When SrCaTa2O6 (Imm2) (-3.6% biaxial strain in the (001) plane) is calculated with r2SCAN meta-GGA, the density of electronic states g(E) within roughly 0.2 eV on either side of the Fermi level is 0.277 states/eV per atom, the energy relative to the unstrained structure is 32.02 meV atom⁻¹ and the average in-plane stress (tensile positive) is -11.39 GPa.
When ordered Mo0.75W0.25S2 (Imm2) ((010)-plane biaxial strain: +2%, cell clamped out of plane) is calculated with optB88-vdW, the energy relative to the unstrained structure is 12.31 meV atom⁻¹ and the average in-plane stress (tensile positive) is 5.121 GPa.
We ran DFT-LDA on K4ZnP2 (C2221) (remark: doubtful) and found that its hole effective mass m_h* harmonically averaged over directions is 1.240 mₑ.
We ran r2SCAN meta-GGA on ZrV3Si2Ge2 (Pm) (same cell size and shape as ZrTi3Si2Ge2) and found that its magnetic moment is 0.44 Bohr magnetons per atom.
We ran HSE06@PBE on K2Te (P63/mmc) and found that its calculated smallest direct gap is 2.556 eV.
When Mo3NbS8 (P-6m2) is calculated with DFT-LDA, the atomic volume is 17.2 Å3/atom.
We ran revTPSS on Cr3Se4 (C2/m) (ferromagnetic configuration) and found that its atomic volume is 19.5 Å3/atom.
When Cs2LiLaCl6 (P4/mmm) (P4/mmm order with 33% unlike pairs) is calculated with DFT (PBE), the density is 2.995 g/cm3 and the mean distance to the closest neighbouring atom is 2.903 Å. In experiments on Cs2LiLaCl6 (elpasolite, Fm-3m), the density is 3.3 g/cm³ (single crystal, Ce-doped).